When the surface reaction SiH$_2$Cl$_2$* → SiH$_2$Cl* + Cl* over NiSi(111) (Ni/Si termination) at a Me-amd coverage of 1.9 per nm² (1.54 nm² cell, Me-amd: N,N'-dimethylacetamidinate) is calculated with r²SCAN+rVV10//rev-vdW-DF2 (remark: the same calculation in rev-vdW-DF2 missed its lab check on clean surfaces' barriers; the search may have missed a lower arrangement of the layer; getting through the layer probably has a higher barrier; an earlier saddle may be higher; the clean surface's cell may differ in width; the clean surface's value is doubtful; it binds differently on the clean surface; the top lies below the separated reactants or products), the transition-state destabilisation relative to the clean surface, both energies referenced to the gas (positive = less stable) is -0.53 eV.